At the HSE06 hybrid DFT level, a N<sub>i</sub> center in zinc-blende BP (charge state -1) (remark: from a small supercell, whose images affect the defect strongly; rough, as an atom is too loosely held to be harmonic) shows a spring constant for stretching between nitrogen and the closest boron atom of 33.2 eV/Å², a spring constant for stretching between nitrogen and the closest phosphorus atom of 39.8 eV/Å², a N–P stretching force constant for the 2nd nearest P atom of 0.6 eV/Å² and a N–B stretching force constant for the 2nd nearest B atom of 2.9 eV/Å².
According to HSE06 ΔSCF on r²SCAN geometries, a Ga atom (neighbours O at 1.85, 1.92, 1.96, 1.99 and 2.00 Å; nearest metal Zn at 2.85 Å) in amorphous 2:1:3 indium-gallium-zinc oxide (defect-free, melt-quenched sample 6) (remark: not checked against measurements; a learned potential made the glass) has a core-electron binding energy shift ΔCEBE of Ga 2p from the Ga mean in the defect-free film of -0.32 eV.
At the RPBE//r²SCAN+rVV10 level, the etch step (*O)2SiF2 + HCl(g) + NH3(g) → (*O)SiClF2 + *OH + NH3(g) (HCl breaking the Si-O back bond, with NH3 as the proton's relay) on α-quartz SiO<sub>2</sub>(0001) slab at a geminal hydroxyl coverage of 9.7 OH/nm² (1.44 nm² supercell) (remark: r2SCAN+rVV10 missed its lab check on barriers; a higher saddle may lie on the way; the saddle covers only a later part of the step) shows a TS energy relative to isolated reactants of 1.47 eV.
At the r2SCAN meta-GGA level, Cr dissolved in Hf (space group No. 194) (remark: this method missed its lab check) shows a Q<sub>int</sub> (equilibrium, from the most stable site) of 2.30 eV.
At the HSE06 on r²SCAN geometries level, a Zn atom (bonded to 5 O; 2.32 Å from the defect) at interstitial H (charge +1; as a hydroxyl; nearest metals Zn at 2.3 Å, Zn at 2.4 Å, Ga at 2.4 Å, Ga at 2.5 Å and In at 3.0 Å) in amorphous 2:3:1 indium-gallium-zinc oxide (remark: such values missed their lab check; a learned potential made the glass) shows a ⁶⁷Zn quadrupole coupling C_Q (eQV_zz/h) of 16.2 MHz.
At the HISS level, a N<sub>i</sub> center in α-Al<sub>2</sub>O<sub>3</sub> (space group No. 167) (net spin moment: 1 μB for charge 0, 0 μB for charge -1, metastable defect configuration for charge -1) (remark: from an extrapolated curve; such barriers missed their lab check, and real ones can be far lower) shows a hole capture barrier E<sub>b</sub> (classical, CCD, initial charge state q = -1) of 1.42 eV.
At the harmonic transition-state theory on r²SCAN+rVV10//rev-vdW-DF2 level, CH<sub>3</sub>CH<sub>2</sub>I(a) → C<sub>2</sub>H<sub>5</sub>(a) + I(a) on the Mo(110) surface with a preadsorbed fluorine density of 10.7 atoms/nm² (1.12 nm² surface supercell) (remark: the same calculation in rev-vdW-DF2 missed its lab check on clean surfaces' barriers; the layer has a lower arrangement that the search missed; the layer rearranges into a higher form than its reference, and a lower one may exist; any barrier to entering the layer is left out; further bonds break past the saddle) shows a log10 γ (reaction probability per gas-phase collision with the surface, no blocking by the layer, 300 °C) of 0.0.
According to r2SCAN meta-GGA, interstitial H near the interface of HfSiO4 on Si(001) (0.1 Å into the amorphous HfSiO4 from interface 2, the lower (001) face of Si against HfSiO4, bonded to 2 Si at charge +1, bonded to 1 Si at charge -1) (remark: one site in one model; the same calculation in HSE06 missed its lab check) has an ε(+1/-1) − E<sub>VBM</sub>, Si of 0.47 eV.
At the HSE06 on r²SCAN geometries level, an O atom (bonded to 3 In and 1 Ga; 2.69 Å from the defect) at an O vacancy holding one H (charge -1; as H on metal; the missing O was bonded to 2 In and 1 Ga; nearest metals In at 1.9 Å, In at 2.1 Å, Ga at 2.4 Å, Ga at 3.3 Å and Ga at 3.4 Å) in amorphous In-Ga-Zn oxide (In:Ga:Zn = 3:2:1) (remark: such values missed their lab check; a learned potential made the glass; it may ionize in a larger cell; metals trap two of the electrons, and in HSE06 such forms are almost never as stable as charge +1) shows a C_Q (e²qQ/h) of ¹⁷O of -1.58 MHz.
At the DD-PBE0 on HSE06 geometries level, Cd on Ga's site next to S on N's site in wurtzite GaN (space group P63mc) (charge +1, spin 1/2, about C1 symmetry, nucleus: Cd with 3 N at 2.10 to 2.21 Å and 1 S at 2.40 Å, part of the defect, 2.21 Å from the atom with the most spin) shows a ∫(ρ↑ − ρ↓) dV over the atom's Voronoi cell of 0.035 electrons.
According to r2SCAN meta-GGA, polar orthorhombic (Pca21) HfO2 with La on 3.12% of the cation sites and H on 1.56% of the anion sites (stress-free, one quasi-random Hf31LaO63H cell, single domain, axis 1 the long one and 3 along the polarization as counted from fluorite) (remark: not checked against measurements) has a stiffness coefficient C11 of 369 GPa, a stiffness coefficient C22 of 403 GPa, a stiffness coefficient C33 of 395 GPa, a stiffness coefficient C23 of 131 GPa, a stiffness coefficient C13 of 107 GPa and a stiffness coefficient C12 of 143 GPa.
At the HSE06 hybrid DFT level, oxygen vacancy near the a-La<sub>2</sub>O<sub>3</sub>/a-HfO<sub>2</sub> interface (at a depth of 3.2 Å in amorphous HfO<sub>2</sub> from interface 2, 3-fold coordinated by Hf) (remark: one site in one model) shows a net spin polarization N↑ − N↓ in charge state 0 of 0.00 Bohr magnetons and a minimum hafnium–hafnium separation across the vacancy in the 0 charge state of 3.33 Å.
According to r2SCAN meta-GGA, an O atom (bonded to 2 In, 1 Ga and 1 Zn; 3.65 Å from the defect) at an O vacancy holding two H (charge +2; as one H on metal and a hydroxyl; the missing O was bonded to 3 In and 1 Zn; nearest metals In at 2.1 Å, In at 2.2 Å, Zn at 2.7 Å, In at 2.7 Å and Zn at 2.9 Å) in amorphous 3:1:1 indium-gallium-zinc oxide (remark: such values missed their lab check; a learned potential made the glass) has a C_Q (e²qQ/h) of ¹⁷O of 4.17 MHz and an EFG asymmetry parameter η of 0.43.
At the r2SCAN meta-GGA level, N3≡Si• + SH near the polar-face Si<sub>3</sub>N<sub>4</sub>/GaN interface (a-Si<sub>3</sub>N<sub>4</sub>/GaN(000-1) N-face, interface 2, 5.1 Å into the a-Si<sub>3</sub>N<sub>4</sub>) (remark: one site in one model; the site was built around H, so may be tight; a lower structure may be missing; the passivant also bonds to other atoms; its rebonding leaves an atom further out short of a bond; its depth differs with its charge; not checked against measurements) shows a passivation reaction energy (negative if exothermic) exchanging atoms with orthorhombic S8 and H2 molecules (Fermi level at mid-gap of GaN) of -1.11 eV and a ΔE<sub>pass</sub> for H<sub>2</sub>S → 1/2 H<sub>2</sub> passivation (exothermic < 0), E<sub>F</sub> at midgap of GaN of -0.83 eV.
At the optB88-vdW//rev-vdW-DF2 level, Cu(CH3NC(CH2)NCH3) adsorbed on Al/Cu-terminated θ-CuAl2(101) (remark: the same calculation in rev-vdW-DF2 missed its lab check) shows a formation energy referenced to solid Cu and gas-phase CH<sub>4</sub>, NH<sub>3</sub> and H<sub>2</sub> of 3.48 eV.
According to a mean-field microkinetic model on rev-vdW-DF2 (worse than guessing on published processes), thermal ALD of ZrSi2 on Si-terminated ZrSi2(021) (axes c < a < b) from Zr(CH3)2Cp2, then SiH3CH3 (doses: 10 Pa for 2 s then 100 Pa for 10 s, with 5 s purges) (remark: this model missed its lab check; the model has no sink for the precursor's carbon, so any that stays limits growth; no growth of ZrSi2, with solid C favoured; that may be false, as this functional puts deposition too far uphill) has a net areal density of Si atoms added per cycle at 300 °C of 0.00 atoms/nm², a net areal density of Zr atoms added per cycle at 300 °C of 0.00 atoms/nm², a net areal density of Si atoms added per cycle at 400 °C of 0.00 atoms/nm² and a net areal density of Zr atoms added per cycle at 400 °C of 0.00 atoms/nm².
At the r2SCAN meta-GGA level, a Mn<sub>N</sub> center in NbN (space group No. 187) (remark: not checked against measurements) shows a solution energy of Mn relative to bulk Mn and N<sub>2</sub> of 7.72 eV.
At the r²SCAN+rVV10 level, the O-centered Al₂O dangling bond near the monolayer WSe<sub>2</sub>–amorphous Al<sub>2</sub>O<sub>3</sub> interface after H addition (distance from interface 1 into the amorphous Al<sub>2</sub>O<sub>3</sub>: 1.3 Å) (remark: one site in one model; the defect moves or rebonds away from this site; a lower structure may be missing; not checked against measurements) shows a binding energy (positive if bound) relative to interstitial H 4.8 Å into the amorphous Al2O3 (Fermi level at the VBM of monolayer WSe2) of 0.69 eV, a binding energy (positive if bound) relative to interstitial H 4.8 Å into the amorphous Al2O3 (Fermi level at mid-gap of monolayer WSe2) of 0.69 eV and a binding energy (positive if bound) relative to interstitial H 4.8 Å into the amorphous Al2O3 (Fermi level at the CBM of monolayer WSe2) of 0.45 eV.
At the DD-PBE0 on HSE06 geometries level, the H<sub>i</sub>–N<sub>O</sub> complex in A-type La<sub>2</sub>O<sub>3</sub> (charge -1, spin 1/2, on the O site with 6 La at a mean 2.73 Å, about C3v symmetry, nucleus: H with 1 N at 1.05 Å and 3 La at 2.38 Å, part of the defect and with the most spin) (remark: this charge is never the stable one) shows an A<sub>iso</sub>(¹H) of 0.68 MHz, a ¹H anisotropic hyperfine constant b (A∥ = a + 2b) of 10.2 MHz and a ∫(ρ↑ − ρ↓) dV over the atom's Voronoi cell of 0.188 electrons.
At the LAK on r²SCAN geometries level, a Ga atom (bonded to 5 O; to 6 O without the defect; 3.35 Å from the defect) at an O vacancy (charge 0; the missing O was bonded to 3 Ga; nearest metals Ga at 1.5 Å, Ga at 1.5 Å, Ga at 2.0 Å, Ga at 3.2 Å and Zn at 3.3 Å) in a-GaZnO (Ga:Zn = 5:1) (remark: such values missed their lab check; a learned potential made the glass) shows a ⁷¹Ga quadrupole coupling constant (C_Q) of 24.9 MHz.
At the r2SCAN meta-GGA level, an H atom (of a hydroxyl; nearest O at 1.002 and 1.59 Å; its O has Zn at 2.04 Å (which has 5 O), Zn at 2.04 Å (4 O), Zn at 2.09 Å (4 O)) at interstitial H (charge -1; as a hydroxyl; nearest metals Zn at 2.3 Å, Zn at 2.5 Å, Zn at 2.5 Å, Zn at 2.6 Å and Ga at 2.9 Å) in amorphous 1:1:4 indium-gallium-zinc oxide (remark: such values missed their lab check, which had only other elements; a learned potential made the glass; it may ionize in a larger cell; metals trap two of the electrons, and in HSE06 such forms are almost never as stable as charge +1; includes a lasting rearrangement of the glass) shows a ²H C_Q of 0.185 MHz and an EFG asymmetry parameter η of 0.06.
According to r²SCAN+rVV10, the polar Pca2₁ phase of Hf<sub>0.5</sub>Zr<sub>0.5</sub>O<sub>2</sub> with 6.25 cat.% Sn ((111) film, -2% biaxial strain, Hf<sub>15</sub>Zr<sub>15</sub>Sn<sub>2</sub>O<sub>64</sub> SQS cell, homogeneous polarization switching with polar and spacer layers interchanged) has an anion switching displacement relative to the cations (mean) of 0.594 Å and a path-averaged effective charge of an anion of -1.96 e.
According to ωB97M-V/SMD//B3LYP-D4, the water-phase oxidation of Ge-H in the SiGe model cluster GeH<sub>2</sub>(SiH<sub>3</sub>)-H by H<sub>2</sub>O<sub>2</sub> with HCl (extra explicit H2O: 3, etchant: 1 M and preassociated, oxidation: single-step) (remark: this method missed its lab check; the change with temperature is unreliable; B3LYP-D4 and ωB97M-V disagree, so the saddle may be misplaced; probably too high, as this functional overestimates saddles with a long O-O bond; ωB97M-V's barriers for Ge and SiGe are far above those from measured etch rates) has a ΔG‡(80 °C, largest rise from reactants or any earlier minimum) of 137.6 kJ/mol and a log10 of the Eyring rate constant per bond (s⁻¹) at 80 °C and 1 M preassociated etchant of -7.5.
At the optB88-vdW//rev-vdW-DF2 level, the reaction Co(CH2CHCH2)(CO)3* → Co(CO)3* + CH2CHCH2* on Co/Si-terminated CoSi(100) precovered with 15.4 H per nm² (1.56 nm² cell) (remark: the same calculation in rev-vdW-DF2 missed its lab check on clean surfaces' barriers; an adsorbed state may be short-lived; DFT didn't follow the whole path) shows an activation energy (E<sub>a</sub>) relative to the adsorbed reactant state of 0.70 eV.